## Ba₂LaAgTi₄O₁₂ (space group Amm2)
r2SCANh results
calculated band gap: 3.01 eV

## cesium lead germanide (Cs₂PbGe) (space group I4̄c2)
DFT-r2SCAN results
E_form: -0.34 eV atom⁻¹